{"formula": "amorphous HfO2 with 6.7 OH per nm²", "case": "reaction O-H* + HfCp(NMe2)3 → O-Hf(C5H5)(NMe2)2* + HNMe2 (HfCp(NMe2)3 = (cyclopentadienyl)tris(dimethylamido)hafnium) at a full inhibitor layer of acetic acid (bound by AcOH + OH* → C2H3O2* + H2O; 6.7 per nm²), less one molecule per cell,, 1.19 nm² cell, gas at 10 Pa", "xc": "transition-state theory on optB88-vdW//r2SCAN+rVV10", "remark": "not checked against measurements; a surface atom is drawn up, over an unknown barrier; from a constrained structure, not a true saddle; one patch of a glass that a learned potential made; the top may be a constrained point on the way into the layer; with estimated vibrations", "Arrhenius activation energy of the reaction from the adsorbed state (250 °C) [eV]": 2.50, "log10 of the rate constant of the reaction from the adsorbed state in s⁻¹ (250 °C)": -16.0, "log10 of the reaction probability per collision (250 °C)": -26.4}
{"formula": "α-cristobalite SiO2(101) with 4.9 Si-H per nm²", "case": "reaction Ru(tmm)(CO)3 → Ru(tmm)(CO)2* + CO (Ru(tmm)(CO)3 = tricarbonyl(trimethylenemethane)ruthenium), 1.63 nm² cell, gas at 10 Pa", "xc": "transition-state theory on rev-vdW-DF2//r2SCAN+rVV10", "remark": "this method missed its lab check on sticking probabilities; a higher saddle may lie on the way", "Arrhenius activation energy of the reaction from the adsorbed state (250 °C) [eV]": 1.88, "log10 of the rate constant of the reaction from the adsorbed state in s⁻¹ (250 °C)": -4.3, "log10 of the reaction probability per collision (250 °C)": -18.9}